Zr5Mo [C2/m, No. 12], (001) plane strained biaxially by -1.2% by PET-OMat-S (machine-learned potential) -> lowest optical phonon frequency at Γ (imaginary shown as negative) 59.08 cm^-1
YScAlN3 [P3m1] by LAK -> lowest optical phonon frequency at Γ (imaginary shown as negative) 148.6 cm^-1
In2Sb [P63/mmc], on the lattice of In2Bi by DFT-r2SCAN -> lowest optical phonon frequency at Γ (imaginary shown as negative) -55.12 cm^-1
Mg2Cd5S7 [R3m, No. 160] by DFT-PBEsol -> lowest optical phonon frequency at Γ (imaginary shown as negative) 23.06 cm^-1, relative permittivity εr (electronic contribution, averaged over directions) 5.608, directionally averaged long-wavelength refractive index 2.368
V4CoAg [P4/mmm, No. 123] by DFT-PBEsol -> lowest optical phonon frequency at Γ (imaginary shown as negative) 64.55 cm^-1
RuAl5 [Pmmm, No. 47] by optPBE-vdW -> lowest optical phonon frequency at Γ (imaginary shown as negative) 125.2 cm^-1
CuAgZnGeS4 [I-4], +3.38% shear strain between [110] and [001] by DFT-PBEsol -> lowest optical phonon frequency at Γ (imaginary shown as negative) 57.27 cm^-1
LaNiCuGa [R3m, No. 160] by SevenNet-0 (machine-learned potential) -> lowest optical phonon frequency at Γ (imaginary shown as negative) 69.90 cm^-1
Fe3Al2Si [P-3m1] by DFT-r2SCAN -> lowest optical phonon frequency at Γ (imaginary shown as negative) 197.5 cm^-1
RbBrF2 [R-3m, No. 166], (0001) plane strained biaxially by -1.5% by vdW-DF-cx -> lowest optical phonon frequency at Γ (imaginary shown as negative) 81.98 cm^-1
LiPF6 [Fm-3m] by DFT-PBEsol -> lowest optical phonon frequency at Γ (imaginary shown as negative) -47.05 cm^-1
Heusler MnCo2Sn by DFT-HSE06 (remark: doubtful) -> lowest optical phonon frequency at Γ (imaginary shown as negative) 152.4 cm^-1
YFeSi [P4/nmm] by DFT-PBEsol -> lowest optical phonon frequency at Γ (imaginary shown as negative) 139.2 cm^-1
Sc2AlTl [Fm-3m, No. 225] by PET-OMat-S (machine-learned potential) -> lowest optical phonon frequency at Γ (imaginary shown as negative) 134.3 cm^-1
CdHfZn [I4mm, No. 107] by DFT-PBEsol -> lowest optical phonon frequency at Γ (imaginary shown as negative) 95.73 cm^-1, ab-plane electron-phonon resistivity at 300 K 12.53 μΩ-cm, phonon contribution to the c-axis resistivity at 300 K 31.73 μΩ-cm, e-ph coupling constant 0.320, electronic mean free path at T = 300 K 8.233 nm
In4P3As [P3m1], +0.8% uniaxial strain along [0001] by DFT-PBEsol -> lowest optical phonon frequency at Γ (imaginary shown as negative) 38.11 cm^-1
stannite-type copper cadmium tin sulfide by PBEsol+D3(BJ) -> lowest optical phonon frequency at Γ (imaginary shown as negative) 54.72 cm^-1
ZnSnAs2 [R3m] by PET-MAD-S 1.6 (machine-learned potential) -> lowest optical phonon frequency at Γ (imaginary shown as negative) 48.15 cm^-1
SrCd2F6 [P-31m] by DFT-r2SCAN -> lowest optical phonon frequency at Γ (imaginary shown as negative) 56.07 cm^-1, relative permittivity εr (electronic contribution, averaged over directions) 2.217, directionally averaged long-wavelength refractive index 1.489, extraordinary minus ordinary refractive index -0.049
Cd4HgZnSe6 [P3m1] by DFT-PBEsol -> lowest optical phonon frequency at Γ (imaginary shown as negative) 18.14 cm^-1
Na3InP2 [Ibam, No. 72] by r²SCAN+D3(BJ)-ATM -> lowest optical phonon frequency at Γ (imaginary shown as negative) 26.87 cm^-1, relative permittivity εr (electronic contribution, averaged over directions) 6.712, directionally averaged long-wavelength refractive index 2.591
CuSnF6 [P-1, No. 2], uniaxially strained by -1.5% along [010] by CHGNet 0.3.0 (machine-learned potential) -> lowest optical phonon frequency at Γ (imaginary shown as negative) 83.75 cm^-1
Ba2OTe [P4/nmm, No. 129], +4.5% [001]/[100] shear strain by DFT-r2SCAN -> lowest optical phonon frequency at Γ (imaginary shown as negative) 36.65 cm^-1, relative permittivity εr (electronic contribution, averaged over directions) 4.843, directionally averaged long-wavelength refractive index 2.201
ordered GaP0.2As0.6Sb0.2 [R3m, No. 160] by N12 -> lowest optical phonon frequency at Γ (imaginary shown as negative) 37.44 cm^-1
Hf5Cd [P4/mmm, No. 123], uniaxially strained by +1% along [100] by DFT-PBEsol -> lowest optical phonon frequency at Γ (imaginary shown as negative) 52.52 cm^-1
AlBPSb [P3m1] by DFT-PBEsol -> lowest optical phonon frequency at Γ (imaginary shown as negative) 84.76 cm^-1
platinum(II) sulfide [P42/mmc, No. 131], (110) plane strained biaxially by -0.8% by optB86b-vdW -> lowest optical phonon frequency at Γ (imaginary shown as negative) 103.4 cm^-1
InGeCrF6 [P3, No. 143], uniaxially strained by +1.5% along [11-20] by r²SCAN+rVV10 (remark: doubtful) -> lowest optical phonon frequency at Γ (imaginary shown as negative) 56.18 cm^-1
WNi3 [I4/mmm, No. 139], at 5 gigapascals by DFT-HSE06 -> lowest optical phonon frequency at Γ (imaginary shown as negative) 183.6 cm^-1
Ba2ZnH6 [P-3m1], -1.2% biaxial strain in the (0001) plane by DFT-r2SCAN -> lowest optical phonon frequency at Γ (imaginary shown as negative) 97.89 cm^-1, relative permittivity εr (electronic contribution, averaged over directions) 5.307, directionally averaged long-wavelength refractive index 2.304, extraordinary minus ordinary refractive index -0.076
WCo3Al2 [P4/mmm, No. 123], (001) plane strained biaxially by +0.75% by EAM (force field) (remark: doubtful: it relaxed to a cell whose proportions differ from the given one's by over 8%) -> lowest optical phonon frequency at Γ (imaginary shown as negative) 88.00 cm^-1
Pt2PdGe [Fmmm, No. 69] by PET-OMat-S (machine-learned potential) -> lowest optical phonon frequency at Γ (imaginary shown as negative) -33.18 cm^-1